At the PBEsol level, Si substituting for Cu at the Σ5 (310)[001] symmetric tilt grain boundary in θ-CuAl2 (one solute atom per 0.91 nm²) (remark: not checked against measurements) shows an energy change on moving the solute from a substitutional site in bulk CuAl2 to the most stable segregation site of 0.02 eV.

At the r²SCAN level, S substituting for Cu at the coincidence interface of Al-terminated θ-CuAl2(001) with O-terminated α-quartz SiO2(0001) (solute on an Cu site 1.1 Å from the interface, one per 1.08 nm², 3:5 cell match, 15° rotation, SiO2 strain 3.5% and -0.4%) (remark: not checked against measurements; an idealized interface, with no sites tried inside the SiO2; the partner has distorted) shows an energy of the segregated solute minus that of the solute on a substitutional site in bulk CuAl2 of -2.11 eV.